Simulation summary

Formula  Space group  System  Theory  Remark  Result
clean (010) face of orthorhombic NiSi (Pnma, shortest axis b)  -  F atom (bonded to N; one of 3 alike) of intact adsorbed NF3, coverage 0.89 per nm²  r2SCAN on r2SCAN+rVV10 geometries  the thin slab distorts; the surface is metastable, as it has a lower form; at best metastable, as a reacted form is lower  Bader charge of F (ground state) -0.29 e; Bader charge of F (with the core hole, counting its charge) 0.13 e; adsorbate's gain of Bader electrons with the core hole (which overstates the charge transfer) 0.80; range of the initial-state F 1s shifts over the like atoms (highest less lowest) 0.08 eV
clean CoSi<sub>2</sub>(111) surface with Si–Co–Si trilayer termination  -  F atom (bonded to C) of intact adsorbed CF, coverage 0.91 per nm²  r2SCAN on r2SCAN+rVV10 geometries  at best metastable, as a reacted form is lower; a bond of the surface opens  Bader charge of F (ground state) -0.65 e; Bader charge of F (with the core hole, counting its charge) 0.01 e; adsorbate's gain of Bader electrons with the core hole (which overstates the charge transfer) 0.66
NH<sub>2</sub>- and NH-covered beta-phase Si<sub>3</sub>N<sub>4</sub>(0001) (6.0 and 6.0 per nm², respectively)  -  F atom (bonded to C; 1.7 Å above the adsorbate-free surface's top heavy atom; one of 3 alike) of intact adsorbed hexafluoroacetylacetone (enol), coverage 0.67 per nm²  r2SCAN on r2SCAN+rVV10 geometries  at best metastable, as a reacted form is lower  Bader charge of F (ground state) -0.67 e; Bader charge of F (with the core hole, counting its charge) 0.06 e; adsorbate's gain of Bader electrons with the core hole (which overstates the charge transfer) 0.09; range of the initial-state F 1s shifts over the like atoms (highest less lowest) 0.12 eV
pristine RuAl (110) facet  -  F atom (bonded to Al and Ru of the surface; one of 2 alike) of reacted CF3 (split into CF (on Ru) and 2 × F (on Al and Ru)), coverage 1.00 per nm²  r2SCAN on r2SCAN+rVV10 geometries  other products may be lower  Bader charge of F (ground state) -0.84 e; Bader charge of F (with the core hole, counting its charge) -0.11 e; adsorbate's gain of Bader electrons with the core hole (which overstates the charge transfer) 0.35
0.25 ML O(hcp)/Ru(0001)-(2×2)  -  F atom (bonded to Ta, and to Ru of the surface) of intact adsorbed TaF5, coverage 0.99 per nm²  r2SCAN on r2SCAN+rVV10 geometries  -  Bader charge of F (ground state) -0.71 e; Bader charge of F (with the core hole, counting its charge) -0.03 e; adsorbate's gain of Bader electrons with the core hole (which overstates the charge transfer) 0.36
amorphous Al<sub>2</sub>O<sub>3</sub> with 7.2 F atoms/nm²  -  surface F atom (bonded to Al, and to Al of the adsorbate; 0.4 Å above the adsorbate-free surface's top heavy atom) beside intact adsorbed AlCl3, coverage 0.90 per nm²  r2SCAN on r2SCAN+rVV10 geometries  one small patch, and a learned potential made the glass; the surface is metastable, as it has a lower form; a bond of the surface opens  Bader charge of F (ground state) -0.89 e; Bader charge of F (with the core hole, counting its charge) -0.06 e
Ge  -  complex of a substitutional phosphorus atom and fluorine in an interstitial position (P<sub>Ge</sub>–F<sub>i</sub>), at the measured lattice, charge 0, atom: F with 4 Ge at 2.06 to 2.52 Å, part of the defect  r²SCAN  -  Bader charge of F (ground state) -0.83 e
hydroxylated monoclinic HfO2(-111), with 2.3 terminal OH and 2.3 bridging OH per nm²  -  F atom (bonded to S, and to Hf of the surface) of intact adsorbed SF6, coverage 0.76 per nm²  r2SCAN on r2SCAN+rVV10 geometries  less sure, as electrons probably drifted into a level that the hole pulls down  Bader charge of F (with the core hole, counting its charge) 0.02 e; adsorbate's gain of Bader electrons with the core hole (which overstates the charge transfer) 0.09
bare Si(100) in the p(2×2) buckled-dimer reconstruction  -  F atom (in BF2; bonded to B; one of 2 alike) of reacted BF3 (split into BF2 (on Si) and F (on Si)), coverage 0.85 per nm²  r2SCAN on r2SCAN+rVV10 geometries  other products may be lower  Bader charge of F (ground state) -0.83 e; Bader charge of F (with the core hole, counting its charge) -0.02 e; adsorbate's gain of Bader electrons with the core hole (which overstates the charge transfer) 0.40
CH<sub>3</sub>-terminated α-cristobalite SiO<sub>2</sub>(101) (4.9 Si-CH<sub>3</sub>/nm²)  -  F atom (in FXe; bonded to Xe) of reacted XeF2 (split into CH3FXe (with CH3 from the slab, with no bond to the surface) and F (on Si)), coverage 0.61 per nm²  r2SCAN on r2SCAN+rVV10 geometries  other products may be lower  Bader charge of F (ground state) -0.71 e; Bader charge of F (with the core hole, counting its charge) 0.00 e; adsorbate's gain of Bader electrons with the core hole (which overstates the charge transfer) 0.36
monoclinic HfO<sub>2</sub>(010) slab contacted on both sides by TiN(001)  -  added F atom (bonded to 2 Hf at 2.10 to 2.34 Å and 1 Ti at 2.17 Å; 2.1 Å into the monoclinic HfO2(010) from the electrode's outer plane) at F on O's site (2.1 Å into the monoclinic HfO2(010) from the electrode's outer plane) in a stack  r²SCAN  one small model of the interface; the stack has a lower, rebuilt form; includes a wider rearrangement of the stack; atoms move off their sites  Bader charge of F (ground state) -0.79 e; gain of electrons on the atom with a core hole (in the bands within about 1 eV of the Fermi level) 0.00
gaseous gallium trifluoride (GaF3)  -  F atom (bonded to Ga; one of 3 alike), isolated molecule  r2SCAN on r2SCAN+rVV10 geometries  -  Bader charge of F (ground state) -0.68 e; Bader charge of F (with the core hole, counting its charge) 0.07 e
W  Pm-3n  interstitial fluorine (F<sub>i</sub>) diffusion, at the highest saddle for diffusion in three dimensions, F next to 5 W  r²SCAN  -  Bader charge of F -0.83 e; Bader volume of F 7.3 Å³
bare Mo(110)  -  F atom (bonded to 3 Mo of the surface) of reacted HF (split into F (on Mo) and H (on Mo)), coverage 0.89 per nm²  r2SCAN on r2SCAN+rVV10 geometries  other products may be lower  Bader charge of F (ground state) -0.75 e; Bader charge of F (with the core hole, counting its charge) -0.09 e; adsorbate's gain of Bader electrons with the core hole (which overstates the charge transfer) 0.34
excess fluorine atom in a-Ta<sub>2</sub>N  -  in one cell, at the highest saddle of the easiest endless path, with nearby atoms Ta 2.03, Ta 2.08, Ta 2.27, N 2.31 Å away  r²SCAN  a learned potential made the glass  Bader charge of F -0.84 e; rough partial volume of F 10.1 Å³; largest displacement of a host atom (one of Ta) 0.42 Å
CoAl  Pm-3m  fluorine in an interstitial position (F<sub>i</sub>), most stable site, F next to 2 Al and 2 Co  r²SCAN  run without spin, though r2SCAN would give the crystal moments  Bader charge of F -0.97 e; Bader volume of F 8.0 Å³
gaseous sulfur tetrafluoride (SF4)  -  F atom (bonded to S; F-S 1.66 Å; one of 2 alike), isolated molecule  r2SCAN on r2SCAN+rVV10 geometries  -  Bader charge of F (ground state) -0.65 e; Bader charge of F (with the core hole, counting its charge) 0.06 e
sinoite (Si<sub>2</sub>N<sub>2</sub>O)  -  complex of oxygen-site fluorine and oxygen-site fluorine (F<sub>O</sub>–F<sub>O</sub>), charge 0, atom: F with 2 Si at 1.76 to 1.81 Å, part of the defect  r²SCAN  -  Bader charge of F (ground state) -0.92 e
CuAl<sub>2</sub>  I4/mcm  interstitial fluorine (F<sub>i</sub>) diffusion, at the highest saddle for diffusion along [001], F next to 4 Al  r²SCAN  -  Bader charge of F -1.07 e; Bader volume of F 11.6 Å³
PtAl<sub>2</sub>  Fm-3m  fluorine in an interstitial position (F<sub>i</sub>), most stable site, F next to 2 Al and 1 Pt  r²SCAN  -  Bader charge of F -0.95 e; Bader volume of F 11.3 Å³
A-La<sub>2</sub>O<sub>3</sub>  -  complex of oxygen-site fluorine and a lanthanum vacancy (F<sub>O</sub>–V<sub>La</sub>), charge -2, on the O site with 4 La at 2.37 to 2.45 Å, atom: F with 3 La at 2.47 to 2.50 Å and 3 O at 2.81 to 3.07 Å, part of the defect  r²SCAN  -  Bader charge of F (ground state) -0.83 e
wurtzite GaN  P63mc  P on N's site next to interstitial F, charge +3, atom: F with 3 Ga at 1.93 to 2.21 Å and 1 P at 2.44 Å, part of the defect  r²SCAN  -  Bader charge of F (ground state) -0.82 e
excess fluorine atom in a-Ta<sub>36</sub>Si<sub>14</sub>N<sub>50</sub>  -  in one cell, at the most stable site, with nearby atoms Si 1.70, Ta 2.20, N 2.45 Å away  r²SCAN  a learned potential made the glass  Bader charge of F -0.88 e; rough partial volume of F 7.1 Å³; largest displacement of a host atom (one of N) 0.72 Å
Pt  Fm-3m  interstitial F at the intrinsic stacking fault on (111)  r²SCAN  -  Bader charge of F (on the lowest site in the fault) -0.65 e; distance from F to its nearest atom (on the lowest site in the fault) 2.191 Å; Bader charge of F (far from the fault) -0.63 e; distance from F to its nearest atom (far from the fault) 2.102 Å; relaxation volume (far from the fault) 16.1 Å³